DFT results

SrI2-type CaCl₂(111) surface
functional: r²SCAN
surface energy: 0.31 J/m2

Sc3RhO6 in R-3
functional: HSE
bulk modulus in HSE06: 197 GPa
shear modulus in HSE06: 79 GPa
Young's modulus in HSE06: 209 GPa

NaNb₃O₈ in P2₁/c
functional: r²SCAN
net magnetic moment: 0.00 μB/atom

Co₃Fe₄(PO₄)₆ in P1̄, neutral vacant O site
functional: r2SCAN+U
change of the net moment by a vacancy: 0.00 μB

Zr4PtGa in I422
functional: r²SCAN
shear modulus: 24 GPa
Young's modulus: 68 GPa

Mg₃BiSb in P3m1
functional: r²SCAN
density: 4.98 g/cm³
energy above competing phases: 17 meV/atom
cohesive energy: 2.39 eV/atom

CoAl₆ in C2/c, H interstitial
functional: r²SCAN
binding energy of one added H atom: -0.68 eV
volume that one added H atom takes up: 3.8 Å³
change of the cell's net moment with one H atom added: 0.00 μB

LiMgSbO₄ in Imma
functional: HSE
net magnetic moment: 0.00 μB/atom

LuRhSn in P6̄2m
functional: r²SCAN
bulk modulus: 123 GPa

wurtzite-derived Mg₂SbN₃
functional: r²SCAN
bulk modulus: 125 GPa

Co₃RuGa₄(001) surface in Pmmm
functional: RPBE
adsorption energy of C by RPBE: 2.183 eV
adsorption energy of CH3 by RPBE: 1.02 eV
adsorption energy of C less that of CH3 by RPBE: 1.17 eV

Sr₂Sb₂O₇ weberite
functional: a search for surface states (r2SCAN)
computed reach of empty surface states into the gap: 0.00 eV
computed reach of filled surface states into the gap: 0.87 eV
computed part of the gap that surface states fill: 0.87 eV